ScZr2Pt9 [P4/mmm] / r2SCAN / bulk modulus: 234 GPa
In2SnY [P4/mmm] / r2SCAN (remark: metallic, and in good metals electrons carry most of the heat) / bulk over shear modulus: 2.81 / longitudinal sound speed: 3.54 km/s / transverse sound speed: 1.74 km/s / mean sound speed: 1.95 km/s / Debye temperature: 199 K / minimum lattice thermal conductivity: 0.46 W/(m K)
Cd3F8Tl2 [C2/m] / r2SCAN / electron mass (at 12° from the normal to the bc plane): 0.42 m_e / electron mass (at 12° from c): 0.67 m_e / electron mass (along b): 0.81 m_e
Au4Ba7Rh [Cm] / r2SCAN / mean Bader basin volume (Ba): 34.1 Å³ / mean Bader basin volume (Rh): 40.7 Å³ / mean Bader basin volume (Au): 47.0 Å³
Ga4Pd2Sr [Pnma] / r2SCAN / resistivity times mean free path along worst axis: 32.0 ×10⁻¹⁶ Ω m²
CeCsI6K2 [R3] / r2SCAN+U shifted to the HSE06 gap / refractive index at long wavelengths: 1.65 / electronic permittivity: 2.73 / refractive index at 589 nm: 1.68 / birefringence at long wavelengths: 0.002 / birefringence at 589 nm: 0.002 / Abbe number: 36
AgGe2Na5S7 [C2/c] / r2SCAN / theoretical least direct gap: 2.30 eV
ordered Cs0.25Na0.75PaO3 [Im-3] / r2SCAN / nearest neighbours (Pa–O): 2.19 Å / nearest neighbours (Na–O): 2.47 Å / nearest neighbours (Cs–O): 3.05 Å